Computed values

[r2SCAN shifted to the HSE06 gap] α-Cr2BaO7: absorption threshold for vertical transitions at α = 1 μm⁻¹ = 4.12 eV, calculated absorption onset relative to the band gap = 0.05 eV, absorption threshold for vertical transitions at α = 10 μm⁻¹ = 4.22 eV, 589 nm absorption coefficient due to k-conserving transitions = 0.00 per μm, ideal solar cell efficiency η (thickness L = 0.5 μm, direct absorption) = 0.0 %